DFT results

## HfZr2NbO8 (space group P-4m2), -1% biaxial strain in the (110) plane
MACE-MPA-0 (machine-learned potential) results
E(ε) − E(0): 3.058 meV atom⁻¹
average in-plane stress (σxx + σyy)/2 (tensile > 0): -4.384 GPa